{"compound": "low-density amorphous InGaZnO4 (5.53 g/cm³)", "system": "In atom (bonded to 5 O at 2.00 to 2.15 Å), melt-quench model no. 6, without defects", "method": "DFT-r2SCAN", "remark": "such values missed their lab check, which had only other elements; a learned potential made the glass", "¹¹⁵In C_Q [MHz]": 173, "η (EFG)": 0.61}